Compound	Space group	Method	Result
CrIr2Zn2	I4/mmm	r²SCAN	average Bader charge of Cr 1.11 e; average Bader charge of Ir -0.94 e; average Bader charge of Zn 0.38 e
orthorhombic Au1 Si1 Yb1	Imm2	r²SCAN	average Bader charge of Yb 1.44 e; average Bader charge of Au -1.26 e; average Bader charge of Si -0.18 e
orthorhombic Mn2 Ni1 Rh5	Pbam	r²SCAN	average Bader charge of Mn 0.89 e; average Bader charge of Ni 0.01 e; average Bader charge of Rh -0.36 e
monoclinic Cu1 Pd1 Y2	P21/m	r²SCAN	average Bader charge of Y 1.58 e; average Bader charge of Pd -1.86 e; average Bader charge of Cu -1.30 e
rhombohedral Bi2 Hg1 K4	R-3m	r²SCAN+rVV10	average Bader charge of K 0.75 e; average Bader charge of Hg -0.53 e; average Bader charge of Bi -1.24 e
rhombohedral B1 Pt4	R-3m	r²SCAN	average Bader charge of Pt -0.14 e; average Bader charge of B 0.55 e
orthorhombic Cu1 Y3	Immm	r²SCAN	average Bader charge of Cu -2.14 e
monoclinic Li2 Na3 O6 Re1	C2/m	r²SCAN	average Bader charge of Na 0.87 e; average Bader charge of Li 0.91 e; average Bader charge of Re 3.11 e; average Bader charge of O -1.25 e
monoclinic Cl8 K2 Np1 Pb1	P2/m	r²SCAN+U	average Bader charge of K 0.87 e; average Bader charge of Pb 1.37 e; average Bader charge of Np 2.37 e; average Bader charge of Cl -0.69 e
tetragonal Ag2 Al2 In1	P4/mbm	r²SCAN	average Bader charge of Ag -0.85 e; average Bader charge of In 0.23 e; average Bader charge of Al 0.74 e
triclinic C12H14ClNO2S	P-1	r²SCAN+rVV10	average Bader charge of C 0.25 e; average Bader charge of H 0.05 e; average Bader charge of O -1.18 e; average Bader charge of N -1.32 e; average Bader charge of S 0.20 e; average Bader charge of Cl -0.26 e
SrZnOS	Cmc21	r²SCAN	average Bader charge of Sr 1.57 e; average Bader charge of Zn 1.10 e; average Bader charge of O -1.37 e; average Bader charge of S -1.29 e
monoclinic F6 Ga1 Li1 Na2	P21/c	r²SCAN	average Bader charge of Na 0.91 e; average Bader charge of Li 0.92 e; average Bader charge of Ga 2.18 e; average Bader charge of F -0.82 e
tetragonal Mn1 Rb4 S4	P42/nmc	r²SCAN+rVV10	average Bader charge of Rb 0.80 e; average Bader charge of Mn 1.22 e; average Bader charge of S -1.11 e
orthorhombic Ga1 Mn2 Se8 V2	Imm2	r²SCAN	average Bader charge of Mn 1.18 e; average Bader charge of Ga 1.08 e; average Bader charge of V 1.39 e; average Bader charge of Se -0.78 e
hexagonal Co12 P7 Zr2	P-6	r²SCAN	average Bader charge of Zr 1.76 e; average Bader charge of Co 0.11 e; average Bader charge of P -0.68 e